First-principles data

| crystal | symmetry | system | functional | distance between B and its closest neighboring atom at the core, charge +1 [Å] | q_Löwdin(B) at the dislocation core, defect charge q = +1 [e] | core-centre distance of the minimum-energy site, charge +1 [Å] | Voronoi excess volume, before segregation, of its most favourable core site at charge +1 [%] |
|---|---|---|---|---|---|---|---|
| silicon carbide | P63mc | interstitial B at the Si core of the vacancy-type Frank partial dislocation, 4H, 1/4[0001] Burgers vector, ⟨11-20⟩ line, (0001) fault, lowest core configuration found, one defect per 12.3 Å of dislocation line | r2SCAN | 1.65 | -0.43 | 2.5 | 4.9 |